We ran HSE06 (relaxed in HSE06) + transition-state theory with r²SCAN prefactors on interstitial hydrogen in amorphous gallium zinc oxide (Ga:Zn = 5:1) (mean over samples) (remark: a learned potential made the glass; the activation energy is too high, to judge by measurements) and found that its log10 D_eff [cm²/s] (T = 100 °C, EF = CBM, trapping at q = -1) is -19.6, its log10 D_eff [cm²/s] (T = 200 °C, EF = CBM, trapping at q = -1) is -15.7, its log10 D_eff [cm²/s] (T = 300 °C, EF = CBM, trapping at q = -1) is -13.2 and its log10 D_eff [cm²/s] (T = 400 °C, EF = CBM, trapping at q = -1) is -11.4.
We ran rev-vdW-DF2 on the band of the wag of NH2 bonded to Hf and Si (mixed with the twist of NH2 bonded to Hf and Si; the highest in wavenumber of 3 such; one mode per cell) at the reacting site before the step N-HfCl3* + NH3 → N-HfCl2(NH2)* + HCl (earlier: HfCl4 binds at N-H and loses Cl as HCl) on β-Si3N4(0001) with 6.0 NH2 and 6.0 NH per nm² (1.5 nm² cell) (remark: not checked against measurements) and found that its integrated IR absorption intensity per cell, polarised along the surface normal is 35 km/mol.